| compound | space group | case | functional | remark | result |
|---|---|---|---|---|---|
| ZnO | - | technetium-on-zinc substitution, most stable geometry for each charge state | HSEsol | not checked against measurements | lowest principal value of the elastic dipole (positive if it expands the crystal) (charge +3, Fermi level at the valence band top) 11.2 eV; middle principal value of the elastic dipole (positive if it expands the crystal) (charge +3, Fermi level at the valence band top) 18.5 eV; highest principal value of the elastic dipole (positive if it expands the crystal) (charge +3, Fermi level at the valence band top) 18.5 eV |
| silicon (Si) | - | selenium-sulfur pair (SeSi–SSi), spin state with total moment 0 μB for defect charge +2 and 1 μB for defect charge +1 | r2SCAN | such barriers missed their lab check, and real ones can be far lower | Marcus capture barrier (electron capture at charge +2) 1.32 eV; classical capture barrier from the configuration-coordinate curves (hole capture at charge +1) 1.65 eV; Marcus capture barrier (hole capture at charge +1) 2.10 eV |
| m-hafnium oxide | - | tin-niobium pair (SnHf–NbHf), most stable geometry for each charge state | DD-r²SCAN | its two charges lie on unlike sites or axes; not checked against measurements | transition level above valence band (+1/0) 4.18 eV; pressure coefficient of the transition level's height above the valence band (+1/0) 16 meV/GPa; pressure coefficient of the transition level's depth below the conduction band (+1/0) -8 meV/GPa |
| gas-phase reaction Ru(dmbd)(CO)2 + Si(NH2)4 → RuH(NHSi(NH2)3)(dmbd)(CO)2 | - | second reactant: a molecular model of an amino group; surface modeled: silicon nitride; dmbd: 2,3-dimethylbutadiene | ωB97X-D3(BJ) | the new group bends back onto the metal, which a surface may not allow | H-N distance (broken bond, in the product) 2.58 Å; H-N Mayer bond order (broken bond, in the product) 0.00 |
| surface decomposition of SiFI* to SiI* + F* on the Si termination of Mo5Si3(110) | - | - | rev-vdW-DF2 | this method missed its lab check | activation barrier from the adsorbed reactant 0.83 eV |
| breaking of the Si-Ge bond in a cluster model of SiGe, SiH2(GeH3)-GeH3, on reaction with OH⁻ in the aqueous phase | - | no added explicit waters, c(etchant) = 1 mol dm⁻³, via an associative pathway | ωB97M-V/C-PCM//B3LYP-D4 | this method missed its lab check; with so few waters the separated reactants lie too high, so the etchant seems too reactive | Gibbs energy of the product complex relative to the separated reactants (25 °C) -99.9 kJ/mol |
| ordered Ga0.25Al0.75P | P-43m | aluminum-site indium (InAl), alloy with an ordered atomic arrangement | r2SCAN | - | distance from the In atom to its nearest neighbour, P (charge 0) 2.50 Å; displacement of the In atom from the lattice site (charge 0) 0.00 Å |
| single Ar atom on a pristine freestanding 1H-WSe2 monolayer | - | - | r²SCAN+rVV10 | bonds of the sheet break open; new bonds form within the sheet | zero-point correction to the energy relative to the free gas (at the transition state for passing through) 0.036 eV |
| (101) face of α-cristobalite (SiO2) bearing 4.9 single silanols (≡Si–OH) per square nanometre | - | reaction Ga-O-H* + LaCp3 → Ga-O-La(C5H5)2* + CpH (next cycle's ligand exchange; following O-H* + GaMe3 → O-GaMe2* + CH4 and then O-GaMe2* + H2O → O-GaMe(OH)* + CH4 and then O-GaMe(OH)* + H2O → O-Ga(OH)2* + CH4; the grafted Ga is bonded to one O and one OH of the surface), periodic cell with a 1.63 nm² cross section | RPBE//r²SCAN+rVV10 | r2SCAN+rVV10 missed its lab check on barriers; the reference surface relaxed to a lower form; the starting fragment isn't quite the equation's | activation barrier (from the adsorbed state) 0.67 eV; transition-state energy (relative to the separated reactants) 0.58 eV; reverse barrier (from the adsorbed products) 0.73 eV; overall barrier (largest rise from any state to a later one, desorption included) 0.67 eV |
| shorted metal-ferroelectric-metal structure of Pca2_1 HfO2(001) with Ti-terminated TiN(111) as top and bottom electrodes | - | 8 cation planes thick, rock-salt TiN strained to fit the film, abrupt single-domain model, polarization counted from cubic fluorite, with 1/2 F added for each outermost cation at its top interface, polarized away from the top interface | HSE06 band edges on the r²SCAN+rVV10 line-up | this method missed its lab check | electron barrier (interface that the polarization points away from) 1.74 eV; electron barrier (interface that the polarization points toward) 1.68 eV; hole barrier (interface that the polarization points away from) 4.40 eV; hole barrier (interface that the polarization points toward) 4.46 eV |
| wurtzite-type Al0.67Sc0.33N(0001) capacitor with Ti-terminated TiN(111) electrodes at zero bias | - | 8 cation planes thick, ordered alloy with zigzag chains of the rarer cation, rock-salt TiN strained to fit the film, single domain, with Al in place of the metal of the electrode's first plane at its top interface | r²SCAN+rVV10 | not checked against measurements; the electrode is strained by up to 5.6%; an interface reacted | difference between the polarities in the two interfaces' mean electron barrier (polarized up minus down) 0.01 eV; energy difference between the polarities (polarized up minus down) -1.12 J/m²; voltage on the top electrode that makes both polarities equally stable (to first order) 0.49 V |
| c-boron nitride | - | sulfur-carbon pair (SN–CB), charge +1, spin 1/2, about C3v symmetry, nucleus: N with 1 C at 1.46 Å and 3 B at 1.56 to 1.61 Å, 1.46 Å from the atom with the most spin, mean of 3 alike | r²SCAN on HSE06 geometries | in a test radical the isotropic part was over 25% off the all-electron value | isotropic ¹⁴N hyperfine coupling a 6.95 MHz; axial ¹⁴N hyperfine coupling b (A∥ = a + 2b) 0.67 MHz |
| anatase (titanium dioxide) | - | titanium-site nickel (NiTi), spin state with total moment 2 μB for defect charge +2 and 1 μB for defect charge +1 | HSE06 | the same atoms are lower as another defect; such energies were too low in their lab check | vertical emission energy if radiative (electron capture at charge +2) 1.88 eV |
| reaction Ir(EtCp)(cod)* → Ir(cyclo[CCH2CH2CHCHCH2CH2CH])(EtCp)* + H* on Ir(211) precovered with 7.7 O per nm² | - | 1.82 nm² cell, cod: 1,5-cyclooctadiene | optB88-vdW//rev-vdW-DF2 | the same calculation in rev-vdW-DF2 missed its lab check on clean surfaces' barriers; the barrier may be too high, as the path starts above the reactants' lowest state | activation barrier from the adsorbed reactant 2.25 eV |
| aluminum nitride (AlN) | - | aluminum-site tungsten (WAl), spin state with total moment 2 μB for defect charge +1 and 3 μB for defect charge 0 | DD-r²SCAN | the spin is unsure; such values missed their lab check | vertical emission energy if radiative (electron capture at charge +1) 1.27 eV; vertical photoionization energy (electron release from charge 0) 3.33 eV; vertical emission energy if radiative (hole capture at charge 0) 3.32 eV; vertical photoionization energy (hole release from charge +1) 5.38 eV |
| unmodified titanium (0001) | - | ordered monolayer of the amine C8H19N (R-NH2 → RNH2*, R = octyl), 5.39 molecules/nm², 2 per cell | optB88-vdW on rev-vdW-DF2 geometries | not checked against measurements; r2SCAN+rVV10's magnetism here may be an artefact; noisy by about 0.05 eV | work function of the uncoated surface 4.58 eV |
| indium phosphide (InP) | - | indium-site iron (FeIn), charge -1, spin 2, about D2d symmetry, nucleus: In with 4 P at 2.54 to 2.57 Å, 4.13 Å from the atom with the most spin, mean of 8 alike | PBEsol on HSE06 geometries | a mean over unlike nuclei or directions; another electronic state than HSE06's | net spin on the atom (in its Voronoi cell) 0.015 electrons |
| S adatom on Rh(111) | - | - | PBEsol | - | distance to the nearest Rh atom (at its lowest site) 2.24 Å; height above the clean surface's outermost atom (at its lowest site) 1.67 Å; Bader charge (at its lowest site) -0.22 e; magnitude of its Hirshfeld spin moment (at its lowest site) 0.00 μB; energy in the hcp hollow less that in the fcc hollow 0.017 eV |
| titanium in place of an zirconium atom in amorphous Cu50Zr50 | - | averaged over sites | PBEsol on r²SCAN geometries | not checked against measurements; a learned potential made the glass; the electronic state varies in some hops; only 1 site gave a value; sites were chosen for an easy hop of the host's atom | barrier to hop into a neighbouring Zr vacancy 0.43 eV |
| ZnF2(110) surface | - | ligand transfer F* + NbCl5 → Cl* + NbFCl4, which hands Cl to a top Zn atom (originally bonded to 5 F), lateral cell area of 1.65 nm² | r²SCAN+rVV10 | the product has a lower form | zero-point correction to the reaction energy (from the separated reactants to the separated products) 0.00 eV |
| a-In–Ga–Zn–O with cation ratio In:Ga:Zn = 3:2:1 | - | O atom (bonded to 3 In and 1 Ga; 2.95 Å from the defect) at an O vacancy holding two H (charge 0; as two H on metals; the missing O was bonded to 2 In and 1 Ga; nearest metals Ga at 2.0 Å, In at 2.0 Å, In at 2.2 Å, Ga at 3.2 Å and Ga at 3.4 Å) | r2SCAN | such values missed their lab check; a learned potential made the glass | quadrupole coupling C_Q of ¹⁷O 3.42 MHz; field-gradient asymmetry η 0.42 |
| wurtzite Zn0.67Mg0.33O containing 4.17 at.% beryllium relative to total cations | - | fully relaxed, one Zn30Mg16Be2O48 SQS, uniform switching through the layered hexagonal (P6_3/mmc) structure | r2SCAN | not checked against measurements | switching barrier 69.6 meV per formula unit; energy of the reversed state relative to the start, with the dopants left in place -1.0 meV per formula unit; spontaneous polarization (half the charge switched along c) 83.3 μC/cm² |
| a-In–Ga–Zn–O with cation ratio In:Ga:Zn = 4:2:3 | - | O atom (bonded to 2 In and 2 Zn; 3.59 Å from the defect) at an O vacancy with one H 2.2 Å away (charge -1; as H on metal; the missing O was bonded to 2 In and 2 Ga; the metals nearest to the vacant site are In at 1.5 Å, Zn at 1.7 Å, In at 2.3 Å, Ga at 2.8 Å and Ga at 3.7 Å) | LAK on r²SCAN geometries | such values missed their lab check; a learned potential made the glass; metals trap two of the electrons, and in HSE06 such forms are almost never as stable as charge +1 | quadrupole coupling C_Q of ¹⁷O -2.08 MHz |
| vapor-phase oxidative addition (OA) step Pt(CH2CHCH2)2 + HBr → PtH(CH2CHCH2)2Br | - | - | ωB97X-D3(BJ) | the path may end in a higher isomer of the product | Hirshfeld charge on the Pt in the product 0.45 e |
| Co(0001) (clean surface) | - | Si atom (in SiH; bonded to H, and to 3 Co of the surface) of the adsorbed product of the step SiH3* → SiH2* + H* (earlier: SiH4 dissociates at its bond to H), adsorbed at a surface density of 1.19 × 10¹⁴ per cm² | PBEsol ΔSCF on r²SCAN+rVV10 geometries | its lab check passed, but had no case like this; the product may have lower forms | core-level Si 2p3/2 binding energy (from the Fermi level, calibrated to one measured line) 99.45 eV |
| platinum dialuminide (PtAl2) | Fm-3m | vacancy-mediated migration of niobium, on the Al sublattice, in a pair with one Al vacancy | r2SCAN | - | Bader charge of Nb (at the transition state) 1.23 e; magnetic moment of Nb (at the transition state) 0 μB; relaxation volume (at the transition state) -1.0 Å³; shortest Nb-Pt distance (at the transition state) 2.53 Å; shortest Nb-Al distance (at the transition state) 2.81 Å |
| hexagonal lanthanum oxide | P-3m1 | lanthanum-site cobalt (CoLa), spin state with total moment 5 μB for defect charge +3 and 6 μB for defect charge +2 | HISS | the same atoms are lower as another defect; may be a broken-symmetry spin state; the spin is unsure; such values missed their lab check | relaxation energy (charge +3, from the geometry of charge +2) 1.14 eV; Huang Rhys factor (charge +3, from the geometry of charge +2) 42; effective phonon energy (charge +3, along the +3/+2 configuration coordinate) 22 meV; relaxation energy (charge +2, from the geometry of charge +3) 1.24 eV; Huang Rhys factor (charge +2, from the geometry of charge +3) 42; effective phonon energy (charge +2, along the +3/+2 configuration coordinate) 25 meV |
| Ge-Ge bond cleavage in GeH2(GeH3)-GeH3 (a cluster model of germanium) by HF2⁻ in aqueous solution | - | cluster-continuum, 1 added explicit waters, etchant at 1 M, direct pathway without adduct intermediate | LC-ωPBE-D3(BJ)/SMD//B3LYP-D4 | this method missed its lab check; the change with temperature is unreliable; a lower path may exist; with so few waters the barrier may be far off; ωB97M-V's barriers for Ge and SiGe are far above those from measured etch rates | log10 of the Eyring rate per bond in s⁻¹ (80 °C, 1 mol/L of etchant) -12.0 |
| Ge(100)-(2×1):H, one H per surface dimer atom | - | reaction Ge-H* + SiH2Cl2 → Ge-Cl* + SiH3Cl (ligand's swap with surface hydrogen), 1.28 nm² slab cell | rev-vdW-DF2//r²SCAN+rVV10 | not checked against measurements | adsorption energy before reaction (negative if bound) -0.26 eV; reaction energy (from the separated reactants to the separated products) 0.09 eV; reaction energy (from the separated reactants to the adsorbed products, before desorption) -0.17 eV; desorption energy of the gaseous product 0.26 eV |
| HCOOH* dissociation into HCO* and OH* on O-precovered Ru(0001) (9.8 O/nm²) | - | simulation cell of 1.02 nm² in the surface plane | harmonic transition-state theory on r²SCAN+rVV10//rev-vdW-DF2 | the same calculation in rev-vdW-DF2 missed its lab check on clean surfaces' barriers; the barrier may be too high, as the path starts above the reactants' lowest state; the layer rearranges into a higher form than its reference, and a lower one may exist | log10 of the forward rate constant in s⁻¹ (200 °C) 2.9; log10 of the forward rate constant in s⁻¹ (300 °C) 4.5; log10 of the forward rate constant in s⁻¹ (400 °C) 5.6; log10 of the backward rate constant in s⁻¹ (300 °C, per site at unit coverages) 8.6 |
| shorted metal-ferroelectric-metal structure of Pca2_1 Hf0.5Zr0.5O2(001) with Ti-terminated TiN(111) as top and bottom electrodes | - | 8 cation planes thick, ordered alloy, rock-salt TiN strained to fit the film, abrupt single-domain model, polarization counted from cubic fluorite, with Y in place of all the outermost cations and 1/2 O removed for each outermost cation at its top interface, at the bottom electrode | spin-polarized r²SCAN+rVV10 on geometries relaxed without spin | the same calculation in r2SCAN+rVV10 missed its lab check; includes any change in the interface's bonding | change in the electron barrier on polarization switching (pointing away from the electrode minus toward it) 0.41 eV |
| reaction MoCp(CO)2(NO)* → Mo(CO)2(NO)* + (Cp)* on Mo(321) precovered with 10.8 H per nm² | - | simulation cell of 1.67 nm² in the surface plane | harmonic transition-state theory on optB88-vdW//rev-vdW-DF2 | the same calculation in rev-vdW-DF2 missed its lab check on clean surfaces' barriers; the barrier may be far too high, as the path may not begin at the reactant's lowest pose; only an estimate, as no saddle converged; may be too fast, as any rise to the separated fragments isn't counted | log10 of the reaction probability per collision from the gas (300 °C, if the layer doesn't block it) 0.0 |